Calculated properties

GGA-PBEsol run on GaAlIn2S3Se in Pm finished: hole mass (harmonic mean over directions) = 0.504 m_e, shear modulus (Hill average) = 23.12 GPa, Young's modulus (Hill average) = 56.63 GPa, highest zone-centre vibration of the computed cell = 420.7 cm⁻¹, energy of mixing from In2Ga2S3Se and In2Al2S3Se in the Pm structure = -2.381 meV/atom, Poisson's ratio (Hill average) = 0.225
r²SCAN run on ZnHg2S3 in Imm2 finished: shear modulus (Hill average) = 19.84 GPa, Young's modulus (Hill average) = 53.98 GPa, highest zone-centre vibration of the computed cell = 308.6 cm⁻¹, Poisson's ratio (Hill average) = 0.360, longitudinal speed of sound in a polycrystal = 3.714 km/s, transverse speed of sound in a polycrystal = 1.735 km/s
LDA run on Al8YK in C2/m (remark: without LO-TO splitting) finished: highest zone-center phonon = 407 cm⁻¹
HSE06@PBE run on WTeS in C2/m finished: computed smallest direct gap = 1.538 eV